Simulation summary

| Crystal | Symmetry | Case | Method | Remark | Result |
|---|---|---|---|---|---|
| amorphous SiOCN with 11% H (modelled as Si40O40N18C10H14) | - | one Kr atom, at one cell's lowest site, centred 2.87 Å from the nearest atom of the undisturbed glass, closest contact Kr to H 2.88 Å | r2SCAN+rVV10 | not checked against measurements; the glass is a bond-switching model | solution energy (relative to the free gas, negative if bound) -0.35 eV; zero-point energy correction to the solution energy 0.01 eV |
| a free-standing (011) film of 8 cation layers cut from polar orthorhombic (Pca21) HfO2 | - | polar axis c, with 1 HF taken up on each face per 37 Å² cell | one-shot HSE06 on r2SCAN+rVV10 orbitals and geometries | not checked against measurements; includes the effect of the field from its faces' net charge; it may have no barrier to the lower form; rough, as the bare film leaves this phase; only metastable | E_ads per HF on the clean slab (negative if exothermic) -1.537 eV |
| Ruddlesden–Popper (RP) compound Ca3Ti2O7 | - | Cmc21, zero stress, ideal RP cell axes, a ≤ b | DFT-LDA | this method missed its lab check | unit cell parameter a 3.787 Å; b lattice parameter 3.787 Å; unit-cell edge length c 19.070 Å; volume per formula unit 136.70 Å³ |
| La1 Mg1 Si2 | I41/amd, no. 141 | crystal structure from r2SCAN | r2SCAN meta-GGA | - | ballistic-limit conductance per cross-sectional area, current crossing the (001) plane 0.131 ×10¹⁵ S/m²; ballistic-limit conductance per cross-sectional area, current crossing the (100) plane 0.248 ×10¹⁵ S/m²; ballistic-limit conductance per cross-sectional area, current crossing the (110) plane 0.248 ×10¹⁵ S/m²; ballistic-limit conductance per cross-sectional area, current crossing the (101) plane 0.248 ×10¹⁵ S/m²; ballistic-limit conductance per cross-sectional area, current crossing the (111) plane 0.248 ×10¹⁵ S/m² |
| (Mg, Zr)-codoped w-AlN with Mg on 16.7% and Zr on 16.7% of cation sites | - | (0001)-oriented film at +3% biaxial strain, single Al32Mg8Zr8N48 special quasirandom structure | DFT (PBEsol) | not checked against measurements | longitudinal acoustic velocity along c (open circuit) 7.88 km s⁻¹ |
| O-vacancy defect in a-InGaZnO4 cooled at 270 K ps⁻¹ | - | averaged over all O with 3 In and 1 Ga nearest neighbours | r2SCAN meta-GGA | a learned potential made the glass; not checked against measurements | relative energy with respect to the average oxygen site, charge +2 0.15 eV |
| zinc-blende InAs | F-43m | P on In's site, charge +2, no free-carrier scattering, 1e20 defects/cm³ | r2SCAN + T-matrix and Boltzmann transport | this method missed its lab check on dopants that give free carriers; the defect's scattering is probably a little low; the host's gap nearly or wholly closes in this functional | lattice thermal conductivity κ_L at 200 K 23.5 W/(m·K); lattice thermal conductivity κ_L at 400 K 12.3 W/(m·K); lattice thermal conductivity κ_L at 600 K 8.04 W/(m·K) |
| the reaction SiCl2N(CH3)2* → SiClN(CH3)2* + Cl* on Si-terminated NiSi2(111) | - | - | r2SCAN+rVV10//rev-vdW-DF2 | the same calculation in rev-vdW-DF2 missed its lab check | forward barrier E_a,fwd, referenced to the adsorbed reactant 0.56 eV |
| gaseous HSO2 | - | name: hydridodioxosulfur | r2SCAN-D4//ωB97X-D3(BJ) | not checked against measurements | vertical IE 10.63 eV; first adiabatic ionization energy (cation relaxes to a rearranged structure) 8.18 eV; vertical electron affinity (VEA) 1.72 eV; anion vertical detachment energy 2.55 eV |
| polar orthorhombic (Pca21) Hf0.5Zr0.5O2 with Gd on 12.5% of the cation sites and compensating vacancies on 3.12% of the O sites | - | (111) film, -2% biaxial strain, Hf14Zr14Gd4O62 SQS cell, single domain, axis 1 = long axis, axis 3 ∥ P (fluorite reference) | r2SCAN meta-GGA | not checked against measurements | elastic modulus C44 77 GPa; elastic modulus C55 72 GPa; elastic modulus C66 100 GPa |
| single adatom of Ru on Cu(100) with one quarter of its top-layer sites taken by Ir | - | - | r2SCAN+rVV10 | the adatom is metastable, as it's lower once it enters or rearranges the surface; the added element's arrangement is assumed | ΔE_ex (exchange with a surface atom) -0.553 eV |
| the reaction Al(iPr-amd)I2* → AlI2* + iPr-amd* on Al-terminated θ-CuAl2(001) | - | iPr-amd: N,N'-diisopropylacetamidinate | harmonic transition-state theory on optB88-vdW//rev-vdW-DF2 | the same calculation in rev-vdW-DF2 missed its lab check on barriers; the saddle has no imaginary mode on a rigid slab; the surface itself rearranges; further bonds break past the saddle | base-10 logarithm of the forward reaction rate constant in s⁻¹ at 200 °C 1.7; base-10 logarithm of the forward reaction rate constant in s⁻¹ at 300 °C 3.8; base-10 logarithm of the forward reaction rate constant in s⁻¹ at 400 °C 5.3; log10 of the reverse reaction rate per site in s⁻¹ at unit coverages and 300 °C -2.4; log10 γ at 300 °C, γ = reaction probability per gas-surface collision -5.1 |
| polar orthorhombic (Pca21) HfO2 with Ba on 9.38% of the cation sites and compensating vacancies on 4.69% of the O sites | - | cell and ions relaxed to zero stress, single Hf29Ba3O61 SQS cell | r2SCAN+rVV10 | not checked against measurements; a more distorted form of the stress-free polar phase is lower | average high-frequency dielectric constant ε_∞ 4.67 |
| Si2H6 on F-precovered Mo(110) (10.7 F/nm²) | - | 1.12 nm² of surface per periodic cell | RPBE//rev-vdW-DF2 | the same calculation in rev-vdW-DF2 missed its lab check on clean surfaces; the layer rearranges into a higher form than its reference, and a lower one may exist; an adsorbed state may be short-lived; it may split as it lands; the layer has a lower arrangement that the search missed | adsorption energy ΔE_ads (exothermic negative) 0.24 eV |
| H-terminated Si(001)-(2×1) except at the reaction site | - | reaction GeH2* → Ge* + H2(g) (elimination from an adsorbed fragment; the group's H leaves with one of its own H atoms) bridging the two atoms of one dimer (Si and Si), cell cross-section 2.36 nm² parallel to the surface | RPBE//r2SCAN+rVV10 | not checked against measurements | reaction energy ΔE_r to the isolated products 0.59 eV |
| tin at the coincidence-lattice interface between Cu(111) and the N-terminated (000-1) face of wurtzite-structure AlN | - | Γ = 1/0.72 atoms/nm², 13:9 interface supercell, twisted by 13.9°, AlN lattice strained -2.2% and -2.2% | RPBE | not checked against measurements; an idealized interface, with no sites tried inside the AlN | ΔE_seg for the most stable segregation site, bulk Cu substitutional reference (negative = attractive) -0.67 eV |
| the gas-phase dissociative ionization e⁻ + RhCp(N2) → Rh(N2)⁺ + Cp + 2 e⁻ | - | - | r2SCAN-D4//ωB97X-D3(BJ) | not checked against measurements; a ground state's spin is unsure | thermochemical threshold at 0 K 10.87 eV |
| aqueous half-reaction [MoF3(OH)(H2O)2] + e⁻ ⇌ [MoF3(OH)(H2O)2]⁻ | - | - | PBE0-D3(BJ)/SMD//B3LYP-D4 with 12 explicit outer waters | the method's mean absolute error on like measurements is 0.19 V | standard-state reduction potential referenced to SHE -0.05 V |
| amorphous Ta2O5 film surface with an areal OH density of 4.7/nm² | - | trimethoxy(propyl)silane adsorbed, 1.27 nm² periodic slab, gas held at 10 Pa | transition-state theory on rev-vdW-DF2//r2SCAN+rVV10 | not checked against measurements; one patch of a glass that a learned potential made; the slab has a lower form | log10 of the equilibrium site occupancy (fraction of sites) by the intact molecule at 250 °C, neglecting reactions -5.6 |
| amorphous Si3N4 with surface densities of 4.3 NH2 and 4.3 NH per nm² | - | reaction Mo(CO)6 → MoC6O6(NH2)* (in which the surface's Si-N bond parts, with what it took from the surface in brackets) at a full inhibitor layer of methanesulfonic acid (bound by MeSO3H + NH2* → CH3SO3* + NH3; 3.4 per nm²), cell footprint 1.16 nm² | r2SCAN+rVV10 | an unconfirmed saddle; one patch of a glass that a learned potential made; the slab has a lower form | reacting O···Si separation at the transition state 2.24 Å; reacting C···N separation at the transition state 1.48 Å; reacting Si···N separation at the transition state 1.92 Å |
| Tl-1212 TlSr2CaCu2O7 | - | crystal structure from r2SCAN | DFT (PBEsol) | - | mean Fermi velocity v_F 4.45 ×10⁵ m/s |
| gas-phase reaction PMe2(NiPr2) → PMe2 + NiPr2 | - | - | a collision-limit estimate on ωB97M(2)//PBE0-D3(BJ) | not checked against measurements | log₁₀ of the upper-bound high-pressure-limit rate coefficient in s⁻¹ at 200 °C -11.9; log₁₀ of the upper-bound high-pressure-limit rate coefficient in s⁻¹ at 300 °C -6.3; log₁₀ of the upper-bound high-pressure-limit rate coefficient in s⁻¹ at 400 °C -2.3 |
| a Si dangling bond (backed by two O and one Si) near the interface of SiO2 on Si(111) | - | 1.4 Å into the amorphous SiO2 from interface 1, total charge +1, reaction: Si-H + H on an anion → bare Si + H2 | HSE06 hybrid DFT | one path at one site in one model; this method missed its lab check | activation energy for the reverse reaction, E_a,r 0.55 eV |
| the gas-phase dissociation SiH3(NsBu2)⁺ → SiH2(NsBu2) + H⁺ | - | - | ωB97M-V//ωB97X-D3(BJ) | not checked against measurements | dissociation energy at 0 K 9.66 eV |
| Al(CH3)2BrCl(a) → Al(CH3)BrCl(a) + CH3(a) at the Al-terminated Al3Ti(110) surface | - | - | r2SCAN+rVV10//rev-vdW-DF2 | this method puts whole depositions too far uphill | energy change of the surface reaction, each species adsorbed on its own -0.37 eV |
| unimolecular decomposition of SbClBr2(g) to SbBr2(g) and Cl(g) | - | - | r2SCAN-D4//ωB97X-D3(BJ) | not checked against measurements | BDE(0 K) 3.31 eV |
| Hf2 In5 | P4/mbm, no. 127 | crystal structure from r2SCAN | r2SCAN meta-GGA | - | a-axis ρ₀λ figure of merit in the constant-mean-free-path approximation 45.7 ×10⁻¹⁶ Ω m²; c-axis ρ₀λ figure of merit in the constant-mean-free-path approximation 10.5 ×10⁻¹⁶ Ω m²; ρλ (constant λ, from direction-averaged σ) 21.5 ×10⁻¹⁶ Ω m² |
| a-In–Ga–Zn–O with cation ratio In:Ga:Zn = 5:1:3 | - | O atom (bonded to 3 In and 1 Zn at 1.97 to 2.31 Å), pristine, quenched model 3 | LAK on r2SCAN geometries | such values missed their lab check; a learned potential made the glass | ¹⁷O quadrupole coupling C_Q (eQV_zz/h) -1.58 MHz |
| NH2(ads) → NH(ads) + H(ads) on TiSi(210) (Si termination, b < c < a setting) | - | - | rev-vdW-DF2 | this method missed its lab check | forward barrier E_a,fwd, referenced to the adsorbed reactant 0.85 eV |
| the gas-phase ion-pair formation e⁻ + RuOF2 → RuF2⁺ + O⁻ + e⁻ | - | - | CCSD(T)//ωB97X-D3(BJ) | not checked against measurements; some of this molecule's thresholds have a large triples correction | thermochemical threshold at 0 K 13.37 eV |
| gaseous NbMe2 | - | name: dimethylniobium | ωB97X-D3(BJ) | - | Hirshfeld charge q(Nb) 0.47 e; Hirshfeld charge on each CH3 ligand -0.23 e; Nb Hirshfeld spin population 2.88; Hirshfeld spin population per CH3 ligand 0.06 |
| surface step CCN* ⟶ CN* + C* on the silicon-terminated (112) facet of tetragonal MoSi2 | - | - | optB88-vdW//rev-vdW-DF2 | not checked against measurements; the surface itself rearranges | energy change of the surface reaction, each species adsorbed on its own 0.87 eV |